Calculated properties

r2SCAN+rVV10 gives the band of the rock of CH3 bonded to Si (the highest in wavenumber of 3 such; 3 modes per cell) at the reacting site before the step O-SiMe3* + [AlMe2(OiPr)]2 → O-Al2Me3(OiPr)2* + SiMe4 (earlier: SiMe3(NMe2) binds at O-H and loses NMe2 as HNMe2) on α-cristobalite SiO₂(101) surface with 4.9 single silanol groups per nm² (1.6 nm² cell) (remark: such values missed their lab check in r2SCAN+rVV10) a lowest harmonic frequency in the band of 852 cm⁻¹, a highest harmonic frequency in the band of 875 cm⁻¹, a ν̃_harm (E ⊥ surface) of 874 cm⁻¹ and a harmonic wavenumber for an electric field parallel to the surface of 855 cm⁻¹.